gaseous Si2H5 (name: disilanyl radical) was studied in binary-encounter-Bethe (BEB) theory on Hartree-Fock orbitals with an ωB97M-V threshold (remark: not checked against measurements), where its total EI cross section (70 eV) equals 8.77 Å², its total EI cross section (100 eV) equals 8.04 Å², its total EI cross section (200 eV) equals 5.84 Å², its total EI cross section (500 eV) equals 3.19 Å² and its total EI cross section (1000 eV) equals 1.88 Å².